{"compound": "4H-SiC", "space_group": "P63mc", "system": "vacancy of Si next to a vacancy of Si, on the quasi-cubic site of Si and the quasi-cubic site of Si, net spin 2 μB at charge 0 and 3 μB at charge -1", "method": "DFT-HSE06", "remark": "the same atoms are lower as another defect; the spin is unsure; may be a broken-symmetry spin state; such barriers missed their lab check, and real ones can be far lower", "nonradiative hole capture barrier in the Marcus approximation, charge state -1 before capture [eV]": 1.11}
{"compound": "surface reaction SiCl₃N(C(CH₃)(NCH₃))(CH₃)(ads) → SiCl₂N(C(CH₃)(NCH₃))(CH₃)(ads) + Cl(ads) on CoSi(100) (Co/Si termination)", "method": "harmonic transition-state theory on RPBE//rev-vdW-DF2", "remark": "DFT didn't follow the whole path", "log10 kb (s⁻¹ per site, unit coverages) at 300 °C": -5.2, "common logarithm of the reaction probability per molecule striking the surface from the gas at 300 °C": -16.6}
{"compound": "the gas-phase reaction GaMe2(NHMe) → GaHMe2 + HN=CH2", "method": "PBE0-D3(BJ)", "modulus of the imaginary harmonic frequency of the transition structure [cm^-1]": 491, "transition-state C-H bond length (bond being broken) [Å]": 1.780, "transition-state Ga-N bond length (bond being broken) [Å]": 2.117, "forming Ga-H bond length in the transition state [Å]": 1.685}
{"compound": "one adsorbed tungsten atom on a dimerized Si(100)-(2×1) surface whose dimer atoms each carry a single chlorine atom", "method": "HSE06+D3(BJ)//r²SCAN+rVV10", "remark": "the same calculation in r2SCAN+rVV10 missed its lab check on metal adatoms; the adatom is metastable, as it's lower once it enters or rearranges the surface; it lies within the top layers, so is no ordinary adatom", "E_ads (vs. isolated atom, negative = bound) [eV]": -3.707}
{"compound": "decomposition of adsorbed CH₃N(CH)N to adsorbed CH₃NN and adsorbed CH on the Pt(111) surface", "method": "optB88-vdW//rev-vdW-DF2", "remark": "not checked against measurements", "ΔE of reaction with adsorbates at infinite separation [eV]": -0.77}
{"compound": "amorphous In-Zn-O with In:Zn = 2:1", "system": "O atom (bonded to 4 In; 2.95 Å from the defect) at an O vacancy (charge 0; the missing O was bonded to 3 In; nearest metals In at 1.4 Å, In at 2.1 Å, In at 2.4 Å, In at 3.3 Å and In at 3.3 Å)", "method": "LAK on r²SCAN geometries", "remark": "such values missed their lab check; a learned potential made the glass", "¹⁷O quadrupolar coupling constant C_Q [MHz]": -2.13}
{"compound": "hydroxylated α-Al₂O₃ substrate, (0001) face, bridging OH site density 15.3 nm⁻²", "system": "reaction O-H* + W(NtBu)2(NMe2)2 → O-W(NtBu)2(NMe2)* + HNMe2 (first ligand exchange), slab model with a 1.37 nm² lateral cell", "method": "transition-state theory on ωB97M-V//r²SCAN+rVV10", "remark": "r2SCAN+rVV10 missed its lab check on barriers; a lower path may exist", "log10 of the rate constant in s⁻¹ from the adsorbed state at 100 °C": 0.4, "log10 of the rate constant in s⁻¹ from the adsorbed state at 200 °C": 2.7, "log10 of the rate constant in s⁻¹ from the adsorbed state at 300 °C": 4.2, "log10 of the rate constant in s⁻¹ from the adsorbed state at 400 °C": 5.2}
{"compound": "TiN(111) with a mixed O/OH termination (O:OH = 2:1) filling all sites of the next N layer", "system": "F atom (bonded to Ti of the surface; one of 2 alike) of reacted XeF2 (split into Xe (with no bond to the surface) and 2 × F (on Ti)), surface coverage 1.08 nm⁻²", "method": "PBEsol ΔSCF on r²SCAN+rVV10 geometries", "remark": "its lab check passed, but had no case like this; an idealized termination; other products may be lower", "Fermi-referenced F 1s XPS binding energy calibrated to a single measured peak [eV]": 684.70}